Computed values

According to HSE06, gallium on the hafnium site near the interface of a-HfO2 on a-InGaZn4O7 (6.0 Å into the amorphous HfO2 from interface 2, at a site bonded to 6 O) (remark: one site in one model; one charge is only metastable; the glass itself may hold the carrier; involves a charge at which the stack's own anions bond to each other; this method missed its lab check; includes rebonding) has a vertical transition level relative to the a-InGaZn4O7 valence band maximum, q = +2 → +1 of 2.97 eV, a lattice relaxation energy following the vertical +2 → +1 transition of 2.90 eV and a total mass-weighted displacement, +2/+1 of 23.0 amu^½ Å.